Calculated properties

* Ir3RuSe8 (R-3): SCAN (remark: doubtful: it includes the strain energy of another functional's geometry) energy of mixing from RuSe2 and IrSe2 in the Pa-3 structure 6.042 meV/atom